Relaxed structures from a DFT study of these cases:
- a Ga vacancy with added 2 H near the interface of Al2SiO5 on GaN(0001)
- a Ga vacancy near the interface of Al2SiO5 on GaN(0001)

They can include metastable forms and reference structures, such as a clean host or a free molecule. Learned potentials proposed many of the starting structures, and made any amorphous part.

A periodic cell (Al30Ga74H6N75O76Si15, charge +5), relaxed in r2SCAN:
276
Lattice="11.4785 0 0 -0.4415 11.47 0 0.5053 -0.5656 23.5528" pbc="T T T"
N 3.601 0.928 0.035
N 4.985 6.283 0.025
N 0.489 1.673 0.089
N 2.714 3.965 0.091
N 8.093 5.55 0.08
N 10.289 7.847 0.06
N 7.248 8.619 0.058
N 0.993 10.137 0.053
N 9.389 10.881 0.09
Ga 8.461 0.71 0.53
Ga 5.396 1.49 0.491
Ga 4.528 4.493 0.544
Ga 3.625 7.539 0.513
Ga 7.588 3.742 0.572
Ga 1.422 5.299 0.607
Ga 9.893 6.013 0.599
Ga 6.729 6.839 0.604
Ga 5.853 9.84 0.564
Ga 2.813 10.564 0.59
Ga 2.263 2.194 0.693
Ga 10.722 3.009 0.689
Ga 0.584 8.338 0.654
Ga 8.957 9.088 0.718
Ga -0.322 11.386 0.728
N 8.475 0.7 2.515
N 5.405 1.457 2.491
N 7.609 3.755 2.541
N 5.854 9.904 2.542
N 2.306 2.201 2.628
N 10.705 2.996 2.631
N 4.522 4.495 2.567
N 1.43 5.307 2.577
N 9.837 6.055 2.571
N 6.745 6.831 2.605
N 3.619 7.583 2.562
N 0.566 8.351 2.602
N 8.959 9.12 2.647
N 2.764 10.638 2.567
N -0.337 11.396 2.655
Ga 4.958 6.3 2.968
Ga 6.721 0.207 3.183
Ga 3.655 0.939 3.204
Ga 8.924 2.48 3.185
Ga 5.855 3.225 3.152
Ga 2.741 4.005 3.16
Ga 11.147 4.787 3.214
Ga 8.071 5.533 3.164
Ga 1.873 7.073 3.209
Ga 10.278 7.833 3.224
Ga 7.17 8.635 3.182
Ga 4.091 9.376 3.158
Ga 1.012 10.135 3.234
Ga 9.362 10.917 3.231
Ga 0.543 1.714 3.258
N 5.853 3.241 5.14
N 2.73 4.008 5.148
N 8.065 5.544 5.145
N 6.724 0.214 5.169
N 3.643 0.959 5.193
N 0.549 1.73 5.219
N 8.928 2.498 5.161
N 11.145 4.793 5.173
N 4.96 6.324 5.193
N 1.861 7.086 5.182
N 10.263 7.855 5.191
N 7.167 8.652 5.163
N 4.088 9.403 5.156
N 1.003 10.153 5.202
N 9.372 10.929 5.192
Ga 4.49 4.449 5.667
Ga 6.81 6.866 5.672
Ga 3.592 7.662 5.705
Ga 11.582 -0.053 5.822
Ga 8.49 0.725 5.804
Ga 5.402 1.475 5.804
Ga 2.313 2.231 5.818
Ga 10.696 3.011 5.789
Ga 7.611 3.767 5.779
Ga 1.424 5.291 5.777
Ga 9.827 6.062 5.78
Ga 0.545 8.379 5.801
Ga 8.938 9.146 5.786
Ga 5.84 9.912 5.808
Ga 2.762 10.652 5.834
H 4.977 6.291 6.223
N 4.577 4.882 7.679
N 1.418 5.303 7.732
N 9.743 6.073 7.741
N 6.404 6.765 7.685
N 3.887 7.375 7.72
N 11.579 -0.048 7.799
N 8.492 0.738 7.776
N 5.377 1.58 7.786
N 2.365 2.297 7.812
N 10.706 3.033 7.754
N 7.591 3.791 7.756
N 0.612 8.364 7.768
N 8.884 9.102 7.753
N 5.833 9.931 7.792
N 2.801 10.575 7.837
N 4.953 6.33 8.189
Ga 7.949 5.589 8.346
Ga 1.94 7.044 8.316
Ga 10.262 7.85 8.323
Ga 6.718 0.279 8.376
Ga 3.646 0.948 8.416
Ga 0.543 1.762 8.396
Ga 8.952 2.526 8.37
Ga 5.804 3.411 8.373
Ga 2.789 4.138 8.41
Ga 11.125 4.816 8.37
Ga 7.099 8.594 8.383
Ga 0.987 10.166 8.437
Ga 9.348 10.905 8.416
Ga 4.149 9.264 8.48
N 10.27 7.863 10.242
N 8.97 2.583 10.345
N 5.753 3.426 10.328
N 11.19 4.86 10.342
N 8 5.638 10.302
N 1.862 7.113 10.257
N 7.153 8.614 10.336
N 6.726 0.333 10.365
N 3.614 0.967 10.416
N 0.517 1.785 10.364
N 2.798 4.139 10.375
N 4.155 9.381 10.446
N 9.317 10.93 10.4
H 2.822 7.357 10.495
N 0.942 10.232 10.457
Ga 7.579 3.829 10.803
Ga 5.358 1.593 10.912
Ga 2.292 2.317 10.892
Ga 9.821 6.118 10.871
Ga 0.52 8.401 10.877
Ga 5.947 10.007 10.874
Ga 8.502 0.816 10.967
Ga 10.726 3.103 10.998
Ga 1.463 5.377 11.004
Ga 8.955 9.091 10.995
Ga 2.754 10.622 11.003
Ga 11.482 0.034 11.064
Ga 6.749 6.882 11.077
Ga 4.488 4.676 11.184
O 4.91 6.543 11.199
Ga 4.182 8.357 12.139
H 9.039 8.782 12.493
O 0.487 7.955 12.619
O 2.195 2.191 12.745
O 7.493 3.77 12.668
O 9.773 5.652 12.715
O 2.971 9.722 12.745
O 8.25 1.089 12.837
O 5.376 1.75 12.801
O 5.748 9.555 12.78
O 11.005 0.531 12.908
O 11.139 3.291 12.897
O 1.413 5.529 12.94
O 4.15 4.227 12.967
O 7.035 6.532 12.953
Al 7.004 2.227 13.404
Al 8.166 5.224 13.401
Al 0.597 1.879 13.543
Al 11.261 4.976 13.473
Al 3.753 1.927 13.621
O 4.032 7.277 13.677
Al 9.471 0.367 13.95
O 8.113 10.235 14.011
Al 2.385 6.521 14.135
Si 0.235 8.519 14.085
O 3.276 0.394 14.19
Al 5.817 6.896 14.229
Si 6.492 9.871 14.219
O 0.865 10.008 14.165
Si 2.49 10.325 14.236
Si 4.298 4.481 14.553
O 10.221 8.24 14.603
O 6.797 8.328 14.839
O 5.594 5.332 14.942
O 8.51 4.879 15.031
O 1.143 7.461 15.023
Al 8.679 8.84 15.032
O 7.096 2.414 15.066
O 4.005 2.947 15.096
O 0.824 1.783 15.209
O 11.146 5.27 15.238
O 3.035 5.305 15.258
O 5.853 10.879 15.251
O 9.656 0.859 15.559
O 3.136 9.723 15.57
Si 9.721 4.834 16.033
Al 1.086 0.763 16.533
Al 11.548 6.768 16.5
O 8.821 9.51 16.545
Si 6.683 2.488 16.577
O 10.108 3.395 16.717
O 0.702 10.518 16.718
O 5.316 1.596 16.841
Al 6.158 -0.106 16.939
Al 3.603 2.394 16.875
O 9.729 6.165 16.999
O 2.783 0.838 17.101
O 1.923 3.443 17.081
Al 2.86 5.036 17.128
Al 2.813 10.503 17.132
Al 9.493 1.451 17.169
O 6.815 3.886 17.292
O 7.609 1.344 17.44
O 1.499 6.174 17.393
O 11.242 8.149 17.496
Al 0.274 3.228 17.577
O 4.17 3.897 17.725
O 3.914 6.591 17.704
O 11.388 1.407 17.846
O 6.755 6.807 17.771
Si 0.469 9.479 17.942
O 6.705 10.114 17.932
Si 8.319 9.751 18.024
O 4.372 10.742 17.978
O 2.108 9.109 18.149
Al 8.473 6.704 18.324
O 9.409 -0.197 18.433
Al 2.417 7.367 18.433
Si 5.344 6.894 18.541
Al 5.696 4.105 18.626
O 8.587 8.408 18.869
O 9.19 2.485 19.031
O 11.318 4.11 19.002
Al 5.416 10.006 19.228
O 11.372 10.287 19.179
Al 10.88 0.231 19.297
O 8.811 5.224 19.264
O 4.938 8.287 19.271
Al 7.595 1.693 19.42
Si 9.787 3.997 19.529
O 6.268 2.809 19.649
O 5.421 5.588 19.567
O 7.009 0.129 20.034
O 2.083 6.949 20.026
O 10.732 0.934 20.949
O 10.168 3.686 21.146
O 5.321 9.998 21.081
O 1.782 -0.373 21.328
O 7.821 2.069 21.278
O 1.464 2.564 21.303
O 2.333 4.731 21.311
O 9.374 7.269 21.311
O 8.015 9.845 21.311
O 4.665 2.67 21.412
O 6.351 7.502 21.361
O 0.216 8.651 21.448
O 2.911 8.987 21.389
Si 6.306 2.958 21.496
O 6.738 4.505 21.519
Al 5.683 5.875 21.512
O 0.277 6.009 21.456
Si 2.42 6.361 21.482
O 4.061 6.661 21.526
Si 6.727 10.78 21.488
Al 0.482 4.217 21.555
Al 4.599 8.421 21.561
Al 9.526 2.104 21.695
Al 7.934 8.135 21.703
Al 0.894 0.999 21.789
Al 3.087 3.219 21.784
Si 10.87 7.306 21.846
Si 1.512 9.58 21.823
H 4.05 0.361 22.566
H 8.541 4.994 22.61
H 9.903 10.246 22.622
N 7.185 -0.345 23.257
N 6.362 2.675 23.402
N 2.312 6.524 23.376
N 9.489 1.928 23.53
N 11.69 4.159 23.499
N 4.631 8.742 23.518

A periodic cell (Al30Ga74H6N75O76Si15, charge +5), relaxed in r2SCAN:
276
Lattice="11.4785 0 0 -0.4415 11.47 0 0.5053 -0.5656 23.5528" pbc="T T T"
N 3.614 0.932 0.029
N 4.991 6.284 0.006
N 7.26 8.619 0.039
N 0.499 1.674 0.09
N 2.721 3.973 0.097
N 8.106 5.549 0.081
N 10.305 7.849 0.074
N 1 10.134 0.062
N 9.402 10.88 0.083
Ga 8.475 0.71 0.516
Ga 5.408 1.498 0.489
Ga 4.541 4.501 0.549
Ga 3.641 7.534 0.522
Ga 5.867 9.836 0.546
Ga 7.596 3.746 0.582
Ga 1.436 5.307 0.62
Ga 9.901 6.014 0.601
Ga 6.732 6.839 0.593
Ga 2.827 10.563 0.573
Ga 2.274 2.197 0.683
Ga 10.738 3.012 0.689
Ga 0.601 8.334 0.669
Ga 8.961 9.088 0.71
Ga -0.313 11.388 0.726
N 8.499 0.698 2.5
N 5.421 1.457 2.495
N 4.538 4.483 2.542
N 5.875 9.9 2.52
N 2.314 2.196 2.616
N 10.725 2.998 2.631
N 7.621 3.758 2.562
N 1.446 5.314 2.605
N 9.848 6.054 2.578
N 6.758 6.833 2.567
N 3.634 7.579 2.554
N 0.589 8.34 2.632
N 8.975 9.118 2.643
N 2.776 10.634 2.552
N -0.325 11.396 2.654
Ga 6.747 0.198 3.148
Ga 2.768 3.996 3.149
Ga 4.978 6.283 3.059
Ga 4.111 9.375 3.127
Ga 3.66 0.935 3.175
Ga 8.946 2.474 3.165
Ga 5.856 3.231 3.163
Ga 11.156 4.787 3.213
Ga 8.071 5.557 3.155
Ga 1.913 7.073 3.227
Ga 10.288 7.83 3.22
Ga 7.182 8.621 3.164
Ga 1.028 10.14 3.221
Ga 9.376 10.912 3.226
Ga 0.559 1.714 3.257
N 4.981 6.277 5.028
N 6.766 0.198 5.128
N 8.964 2.485 5.144
N 2.746 3.986 5.122
N 7.177 8.628 5.149
N 4.122 9.405 5.127
N 3.639 0.936 5.162
N 0.564 1.724 5.22
N 5.862 3.237 5.193
N 11.139 4.795 5.18
N 8.055 5.586 5.159
N 10.283 7.853 5.196
N 1.014 10.156 5.192
N 9.385 10.918 5.191
N 1.935 7.083 5.319
Ga 6.686 6.85 5.641
Ga 3.787 7.607 5.618
Ga 5.404 1.403 5.711
Ga 7.674 3.784 5.687
Ga 4.481 4.553 5.705
Ga 1.435 5.225 5.741
Ga 11.592 -0.055 5.822
Ga 8.51 0.72 5.798
Ga 2.335 2.222 5.817
Ga 10.718 3.004 5.796
Ga 9.822 6.071 5.788
Ga 0.551 8.4 5.773
Ga 8.938 9.132 5.776
Ga 5.876 9.908 5.775
Ga 2.78 10.628 5.808
N 5.396 1.425 7.727
N 7.638 3.802 7.706
N 4.489 4.512 7.652
N 1.456 5.271 7.746
N 6.34 6.877 7.681
N 4.055 7.469 7.667
N 11.588 -0.07 7.802
N 8.515 0.741 7.776
N 2.329 2.23 7.815
N 10.725 3.04 7.768
Ga 5.843 3.252 7.756
N 9.748 6.072 7.751
Ga 2.033 7.047 7.83
N 0.646 8.356 7.784
N 8.929 9.109 7.752
N 5.876 9.937 7.761
N 2.794 10.58 7.807
N 5.108 6.697 8.227
Ga 10.284 7.837 8.344
Ga 6.759 0.249 8.405
Ga 3.638 0.936 8.412
Ga 0.538 1.737 8.409
Ga 8.973 2.526 8.378
Ga 2.817 4.047 8.422
Ga 11.144 4.827 8.398
Ga 7.944 5.595 8.352
Ga 7.17 8.706 8.425
Ga 9.374 10.913 8.431
Ga 4.177 9.391 8.474
Ga 1.003 10.165 8.462
H 5.385 3.69 9.604
H 2.627 7.195 9.899
N 7.984 5.64 10.292
N 10.281 7.866 10.251
N 6.713 0.295 10.378
N 3.603 0.95 10.417
N 0.498 1.777 10.378
N 8.953 2.581 10.351
N 2.773 4.119 10.406
N 11.2 4.881 10.367
N 7.142 8.62 10.355
N 4.134 9.362 10.398
N 9.31 10.927 10.415
N 5.713 3.42 10.53
N 0.935 10.226 10.466
Ga 7.588 3.84 10.823
N 2.083 7.197 10.765
Ga 2.274 2.296 10.914
Ga 9.814 6.129 10.899
Ga 0.525 8.406 10.94
Ga 8.48 0.8 10.994
Ga 5.343 1.517 10.96
Ga 10.719 3.106 11.013
Ga 8.95 9.09 11.027
Ga 5.876 9.96 10.996
Ga 2.759 10.599 11.034
Ga 11.474 0.027 11.088
Ga 1.47 5.375 11.085
O 4.896 6.465 11.126
Ga 6.723 6.886 11.068
Ga 4.401 4.666 11.31
Ga 3.667 7.955 11.748
H 9.019 8.774 12.521
O 0.268 7.917 12.65
O 7.47 3.773 12.683
O 9.71 5.638 12.727
O 2.916 9.605 12.681
O 5.373 1.755 12.829
O 2.18 2.207 12.764
O 5.779 9.81 12.825
O 11.01 0.529 12.924
O 8.261 1.099 12.862
O 11.099 3.285 12.91
O 6.974 6.544 12.926
O 4.084 4.19 13.045
O 1.353 5.496 13.007
Al 7.002 2.223 13.432
Al 8.095 5.243 13.434
Al 11.193 4.968 13.507
O 3.915 7.211 13.546
Al 0.587 1.888 13.553
Al 3.74 1.922 13.648
Al 9.486 0.369 13.981
O 3.283 0.33 14.061
Al 5.707 6.979 14.142
Si 0.174 8.499 14.123
O 0.851 9.968 14.146
O 8.159 10.251 14.075
Al 2.343 6.486 14.178
Si 6.507 9.958 14.235
Si 2.491 10.258 14.163
Si 4.285 4.489 14.618
O 10.187 8.216 14.721
O 6.746 8.368 14.802
O 5.558 5.409 14.913
O 1.111 7.45 15.043
O 7.075 2.433 15.092
O 4.011 2.935 15.142
O 8.474 4.89 15.054
Al 8.63 8.833 15.088
O 0.836 1.796 15.215
O 3.014 5.294 15.316
O 11.1 5.27 15.267
O 5.909 10.935 15.325
O 3.132 9.709 15.528
O 9.677 0.881 15.583
Si 9.678 4.841 16.064
Al 1.067 0.755 16.529
Al 11.506 6.777 16.525
Si 6.674 2.496 16.607
O 8.765 9.486 16.608
O 10.079 3.4 16.74
O 0.66 10.508 16.698
O 5.314 1.606 16.904
Al 3.593 2.387 16.911
Al 6.167 -0.09 16.998
O 9.692 6.169 17.032
O 2.777 0.817 17.066
O 1.912 3.429 17.117
Al 2.814 10.486 17.089
Al 9.49 1.471 17.188
Al 2.833 5.03 17.174
O 6.797 3.905 17.305
O 1.467 6.171 17.412
O 7.614 1.36 17.467
O 11.224 8.146 17.547
Al 0.257 3.231 17.591
O 3.887 6.585 17.727
O 4.152 3.894 17.76
O 6.732 6.821 17.809
O 11.381 1.411 17.855
Si 0.458 9.489 17.942
O 6.687 10.124 18.008
O 4.35 10.73 17.979
O 2.099 9.113 18.122
Si 8.296 9.749 18.091
Al 8.447 6.709 18.362
Al 2.389 7.372 18.438
O 9.4 -0.198 18.474
Al 5.685 4.107 18.648
Si 5.315 6.89 18.567
O 8.564 8.404 18.938
O 11.313 4.128 19.008
O 9.201 2.493 19.053
Al 5.365 9.992 19.246
O 11.394 10.311 19.186
Al 10.881 0.239 19.309
O 8.798 5.227 19.295
O 4.892 8.279 19.302
Al 7.607 1.708 19.445
Si 9.787 4.01 19.549
O 5.399 5.584 19.588
O 6.279 2.821 19.665
O 2.075 6.966 20.038
O 6.995 0.168 20.071
O 10.743 0.943 20.962
O 5.323 10 21.088
O 10.186 3.698 21.163
O 1.792 -0.369 21.34
O 7.842 2.098 21.293
O 1.477 2.57 21.309
O 2.339 4.737 21.31
O 9.388 7.264 21.325
O 8.017 9.855 21.308
O 4.678 2.689 21.423
O 6.355 7.503 21.351
O 2.917 8.996 21.397
Si 6.322 2.974 21.507
O 6.757 4.519 21.524
Al 5.684 5.877 21.526
O 0.294 6.016 21.474
Si 2.419 6.368 21.488
O 4.058 6.664 21.53
O 0.217 8.659 21.456
Si 6.728 10.788 21.49
Al 0.496 4.223 21.565
Al 4.603 8.415 21.556
Al 9.542 2.116 21.707
Al 7.942 8.138 21.68
Al 0.905 1.005 21.792
Al 3.098 3.231 21.789
Si 1.517 9.582 21.83
Si 10.882 7.31 21.858
H 4.068 0.368 22.56
H 8.556 4.985 22.611
H 9.921 10.242 22.615
N 7.194 -0.341 23.259
N 6.375 2.682 23.406
N 2.322 6.526 23.387
N 9.501 1.934 23.542
N 11.705 4.164 23.512
N 4.643 8.738 23.514

A periodic cell (Al30Ga74H6N75O76Si15, charge +5), relaxed in r2SCAN:
276
Lattice="11.4785 0 0 -0.4415 11.47 0 0.5053 -0.5656 23.5528" pbc="T T T"
N 3.616 0.943 0.043
N 4.988 6.295 0.016
N 7.262 8.616 0.045
N 0.508 1.681 0.099
N 2.729 3.983 0.106
N 8.113 5.553 0.087
N 10.307 7.854 0.07
N 1.005 10.148 0.056
N 9.409 10.883 0.089
Ga 8.482 0.713 0.519
Ga 5.416 1.503 0.491
Ga 3.641 7.542 0.543
Ga 7.607 3.75 0.589
Ga 4.543 4.514 0.576
Ga 1.441 5.314 0.63
Ga 9.907 6.023 0.619
Ga 6.733 6.838 0.61
Ga 5.876 9.842 0.554
Ga 2.824 10.577 0.589
Ga 2.28 2.215 0.704
Ga 10.746 3.021 0.703
Ga 0.598 8.348 0.668
Ga 8.965 9.091 0.719
Ga -0.308 11.396 0.738
N 8.504 0.707 2.5
N 5.425 1.469 2.498
N 5.878 9.91 2.525
N 2.319 2.223 2.636
N 10.733 3.015 2.641
N 7.627 3.764 2.564
N 4.539 4.504 2.57
N 1.446 5.321 2.594
N 9.863 6.068 2.587
N 6.764 6.84 2.574
N 3.637 7.59 2.577
N 0.579 8.364 2.617
N 8.981 9.127 2.646
N 2.773 10.649 2.569
N 0.124 -0.06 2.666
Ga 4.997 6.299 3.099
Ga 4.114 9.393 3.127
Ga 6.752 0.21 3.152
Ga 3.663 0.956 3.183
Ga 8.956 2.484 3.169
Ga 5.861 3.245 3.172
Ga 2.764 4.027 3.188
Ga 11.17 4.803 3.242
Ga 8.085 5.566 3.167
Ga 1.883 7.082 3.208
Ga 10.294 7.844 3.246
Ga 7.19 8.627 3.18
Ga 1.022 10.143 3.245
Ga 9.38 10.92 3.232
Ga 0.562 1.73 3.272
N 6.765 0.21 5.13
N 8.986 2.493 5.144
N 8.081 5.586 5.135
N 4.993 6.324 5.089
N 7.19 8.65 5.136
N 3.636 0.965 5.168
N 0.569 1.746 5.234
N 5.862 3.257 5.202
N 2.735 4.041 5.163
N 11.171 4.82 5.209
N 1.893 7.1 5.22
N 10.298 7.869 5.223
N 4.112 9.413 5.163
N 1.008 10.155 5.221
N 9.391 10.934 5.193
Ga 3.689 7.606 5.475
Ga 5.406 1.418 5.713
Ga 7.69 3.793 5.669
Ga 4.485 4.587 5.736
Ga 6.737 6.868 5.739
Ga 11.592 -0.035 5.827
Ga 8.517 0.734 5.795
Ga 2.334 2.263 5.823
Ga 10.732 3.037 5.813
Ga 1.447 5.315 5.835
Ga 9.834 6.081 5.803
Ga 0.58 8.383 5.843
Ga 8.945 9.149 5.793
Ga 5.89 9.907 5.77
Ga 2.767 10.66 5.804
N 6.748 6.934 7.643
N 5.402 1.433 7.733
Ga 5.862 3.265 7.724
N 7.66 3.782 7.679
N 4.492 4.494 7.671
N 11.584 -0.015 7.81
N 8.521 0.761 7.775
N 2.316 2.265 7.824
N 10.733 3.079 7.801
N 1.459 5.349 7.835
N 9.794 6.073 7.779
N 0.617 8.391 7.844
N 8.95 9.175 7.767
N 5.887 9.939 7.754
N 2.768 10.649 7.804
N 3.901 7.422 7.851
Ga 7.937 5.612 8.221
Ga 10.234 7.861 8.344
Ga 6.777 0.258 8.392
Ga 3.635 1 8.41
Ga 0.535 1.776 8.42
Ga 8.978 2.542 8.369
Ga 2.816 4.072 8.415
N 4.673 6.718 8.367
Ga 7.18 8.618 8.374
Ga 0.979 10.215 8.447
Ga 9.376 10.937 8.424
Ga 11.133 4.862 8.454
Ga 4.189 9.593 8.488
Ga 1.787 7.066 8.566
H 5.389 3.605 9.6
N 7.795 5.572 10.204
N 10.287 7.958 10.256
N 6.719 0.301 10.374
N 3.604 0.97 10.429
N 0.488 1.829 10.399
N 8.964 2.596 10.357
N 2.8 4.108 10.407
H 8.765 5.827 10.355
N 7.137 8.64 10.358
N 4.136 9.404 10.371
N 9.307 10.961 10.415
N 5.71 3.382 10.54
N 11.213 4.961 10.471
N 1.988 7.201 10.509
N 0.946 10.318 10.469
Ga 7.566 3.789 10.825
Ga 2.272 2.308 10.93
Ga 0.587 8.526 10.902
Ga 8.48 0.816 10.991
Ga 5.346 1.498 10.974
Ga 10.707 3.159 11.04
Ga 6.7 6.919 11.037
Ga 8.919 9.14 11.015
Ga 5.886 9.968 10.997
Ga 2.77 10.632 11.047
Ga 11.455 0.076 11.083
Ga 1.541 5.372 11.068
O 4.886 6.448 11.06
Ga 4.425 4.636 11.293
Ga 10.424 6.491 11.405
Ga 3.594 7.87 11.51
O 0.082 7.769 12.543
H 9.014 8.792 12.508
O 2.815 9.449 12.586
O 7.468 3.751 12.691
O 2.174 2.221 12.784
O 5.71 9.891 12.824
O 11.012 0.48 12.94
O 8.264 1.089 12.868
O 5.367 1.718 12.853
O 9.748 5.595 12.858
O 6.97 6.515 12.89
O 11.076 3.216 12.952
O 4.087 4.189 13.022
O 1.343 5.463 13.003
Al 6.999 2.198 13.445
O 3.885 7.152 13.446
Al 8.072 5.217 13.46
Al 0.59 1.828 13.556
Al 3.72 1.828 13.644
Al 11.24 4.838 13.609
O 3.195 0.205 13.868
Al 9.475 0.329 13.982
O 0.775 9.809 14.031
Al 5.657 6.948 14.073
Si 0.073 8.36 14.073
Si 2.419 10.13 14.063
O 8.113 10.227 14.069
Al 2.37 6.435 14.155
Si 6.454 9.959 14.227
Si 4.291 4.439 14.595
O 10.085 8.117 14.656
O 6.675 8.349 14.748
O 5.556 5.383 14.878
O 1.049 7.349 14.965
O 7.081 2.41 15.104
O 4.008 2.877 15.113
O 8.462 4.862 15.079
Al 8.553 8.787 15.063
O 0.842 1.769 15.217
O 3.02 5.245 15.303
O 11.116 5.17 15.346
O 3.082 9.649 15.439
O 5.884 10.916 15.35
O 9.689 0.812 15.589
Si 9.652 4.776 16.102
Al 1.068 0.719 16.524
Si 6.686 2.475 16.622
Al 11.503 6.693 16.559
O 8.704 9.42 16.589
O 0.667 10.469 16.63
O 10.044 3.317 16.738
O 5.322 1.588 16.919
Al 3.598 2.354 16.901
Al 6.183 -0.099 17.024
O 2.796 0.771 16.999
Al 2.818 10.437 17.013
O 1.915 3.391 17.108
O 9.694 6.11 17.059
Al 9.492 1.405 17.194
Al 2.839 4.993 17.165
O 6.804 3.887 17.315
O 1.491 6.153 17.409
O 7.621 1.335 17.477
O 11.205 8.127 17.47
Al 0.252 3.185 17.566
O 4.156 3.858 17.745
O 3.905 6.533 17.686
O 6.746 6.793 17.814
O 11.401 1.371 17.854
Si 0.465 9.451 17.881
O 4.341 10.676 17.933
O 2.104 9.067 18.049
O 6.689 10.112 18.046
Si 8.298 9.713 18.087
O 9.435 -0.244 18.44
Al 8.452 6.677 18.382
Al 2.439 7.35 18.431
Si 5.317 6.844 18.548
Al 5.678 4.081 18.654
O 11.304 4.133 18.944
O 8.584 8.375 18.936
O 9.222 2.468 19.069
O 11.426 10.276 19.134
Al 5.325 9.914 19.212
Al 10.902 0.193 19.316
O 8.795 5.196 19.314
O 4.844 8.227 19.253
Al 7.623 1.733 19.482
Si 9.806 3.992 19.544
O 5.381 5.558 19.585
O 6.274 2.812 19.675
O 2.09 6.967 20.026
O 7.071 0.197 20.111
O 10.751 0.927 20.957
O 5.344 9.982 21.038
O 10.236 3.69 21.149
O 1.778 -0.366 21.322
O 7.863 2.167 21.31
O 1.487 2.574 21.321
O 2.352 4.739 21.315
O 9.396 7.245 21.322
O 6.35 7.506 21.343
O 8.034 9.828 21.313
O 4.685 2.684 21.436
O 2.924 9.021 21.384
Si 6.325 2.987 21.532
O 6.742 4.536 21.529
Al 5.669 5.887 21.544
O 0.328 6.028 21.479
Si 2.409 6.372 21.489
O 4.051 6.679 21.534
O 0.222 8.662 21.452
Si 6.75 10.771 21.479
Al 0.516 4.226 21.597
Al 4.598 8.426 21.59
Al 9.562 2.12 21.71
Al 7.947 8.117 21.692
Al 0.911 1.01 21.802
Al 3.11 3.234 21.803
Si 1.519 9.592 21.826
Si 10.889 7.311 21.861
H 4.065 0.384 22.575
H 8.565 4.995 22.618
H 9.93 10.243 22.622
N 7.198 -0.345 23.249
N 6.378 2.694 23.421
N 2.325 6.537 23.394
N 9.515 1.938 23.544
N 11.71 4.173 23.52
N 4.643 8.752 23.525
